Simulation summary

| Compound | Space group | Functional | Result |
|---|---|---|---|
| Li3PuSe6Y2 | C2/m | r2SCAN meta-GGA | nearest neighbours (Li–Se) 2.82 Å; nearest neighbours (Y–Se) 2.86 Å; nearest neighbours (Pu–Se) 2.91 Å |
| AgCu3Pd2 | P4/mmm | r2SCAN meta-GGA | nearest neighbours (Pd–Cu) 2.57 Å; nearest neighbours (Cu–Ag) 2.65 Å |
| Cs2HgTe | Fm-3m | r2SCAN+rVV10 | nearest neighbours (Cs–Hg) 3.83 Å; nearest neighbours (Cs–Te) 3.83 Å |
| Cs3Rb2InCl6 | C2/m | r2SCAN+rVV10 | nearest neighbours (In–Cl) 3.23 Å; nearest neighbours (Rb–Cl) 3.26 Å; nearest neighbours (Cs–Cl) 3.41 Å |
| CaFeLaO4 | I4mm | r2SCAN+U | nearest neighbours (Fe–O) 1.93 Å; nearest neighbours (Ca–O) 2.26 Å; nearest neighbours (La–O) 2.31 Å |
| LiNi2O6Te | R3 | r2SCAN+U | nearest neighbours (Te–O) 1.92 Å; nearest neighbours (Ni–O) 1.95 Å; nearest neighbours (Li–O) 2.00 Å |
| Br6CuInRb | P1 | r2SCAN+U+rVV10 | nearest neighbours (Cu–Br) 2.44 Å; nearest neighbours (In–Br) 2.56 Å; nearest neighbours (Rb–Br) 3.34 Å |
| Na4(O2)3 | Cc | r2SCAN meta-GGA | nearest neighbours (O–O) 1.39 Å; nearest neighbours (Na–O) 2.35 Å |
| gold difluoride (AuF2) | Cmce | r2SCAN+rVV10 | nearest neighbours (Au–F) 2.10 Å |
| AlNiTi | P-62m | r2SCAN meta-GGA | nearest neighbours (Ni–Al) 2.37 Å; nearest neighbours (Ti–Ni) 2.60 Å |
| O4PaRbV | Imma | r2SCAN+U | nearest neighbours (Pa–O) 2.10 Å; nearest neighbours (V–O) 2.20 Å; nearest neighbours (Rb–O) 2.54 Å |
| CsGePuS3 | P2_1/m | r2SCAN+rVV10 | nearest neighbours (Ge–S) 2.30 Å; nearest neighbours (Pu–S) 2.76 Å; nearest neighbours (Cs–S) 3.50 Å |
| MgN4W2Zn | P-3m1 | r2SCAN meta-GGA | nearest neighbours (W–N) 2.12 Å; nearest neighbours (Mg–N) 2.15 Å; nearest neighbours (Zn–N) 2.18 Å |
| Ba2RuCuN | P4/mmm | r2SCAN+rVV10 | nearest neighbours (Ru–N) 1.89 Å; nearest neighbours (Ba–N) 2.84 Å; nearest neighbours (Ba–Cu) 3.41 Å |
| C18H9BF10N2 | P-1 | r2SCAN+rVV10 | nearest neighbours (H–N) 1.01 Å; nearest neighbours (C–H) 1.08 Å; nearest neighbours (H–B) 1.22 Å; nearest neighbours (C–N) 1.32 Å; nearest neighbours (C–F) 1.33 Å; nearest neighbours (C–C) 1.37 Å |
| CaGaIr | Imma | r2SCAN meta-GGA | nearest neighbours (Ir–Ga) 2.64 Å; nearest neighbours (Ca–Ir) 2.96 Å |